First-principles data

Crystal & Case & Theory & Remark & E$_{seg}$,min (from a bulk Ru substitutional site, negative if bound) [eV] \\
\hline
Pt at the symmetric [1$\bar{1}$00] tilt grain boundary with (11$\bar{2}$2) boundary plane in hcp Ru & Γ = 1/0.95 atoms/nm² & DFT-PBEsol & the same calculation in r2SCAN missed its lab check & -0.17 \\